loss of Cl⁻ from SnHCl₂ on gas-phase electron attachment to leave neutral SnHCl by ωB97M-V//ωB97X-D3(BJ) (remark: not checked against measurements) => thermochemical threshold Eth(0 K) -1.13 eV
bare Mo(110), C atom (in C2H5; bonded to 3 H and C, and to Mo of the surface) of the adsorbed product of the step ZnEt2 → ZnEt* + Et*, coverage 0.89 per nm² by r2SCAN ΔSCF on r2SCAN+rVV10 geometries (remark: not checked against measurements; the product may have lower forms) => ΔBE (C 1s, adsorbate-free surface WF added) vs. C bonded to 3 H and C in DEZn gas -0.76 eV, initial-state part of the C 1s shift (relative to C bonded to 3 H and C in gaseous ZnEt2, after adding the adsorbate-free surface's work function) 2.13 eV, final-state (screening) part of the C 1s shift (relative to C bonded to 3 H and C in gaseous ZnEt2, after adding the adsorbate-free surface's work function) -2.89 eV
HfZrO₄ (P1̄), Er_Zr, ordered phase of the alloy by r2SCAN => nearest-neighbour Er–O distance, charge state 0 2.15 Å, Er off-site displacement, q = 0 0.11 Å
*Al(CH₃CH(CH₂)CH₃)3Cl + *Ti(CH₃)Cl₂ → *Al(CH₃CH(CH₂)CH₃)2Cl + *Ti(CH₃CH(CH₂)CH₃)(CH₃)Cl₂ over Al₃Ti(110) (Al-terminated) by rev-vdW-DF2 (remark: this method puts whole depositions too far uphill) => ΔE of reaction with adsorbates at infinite separation -0.60 eV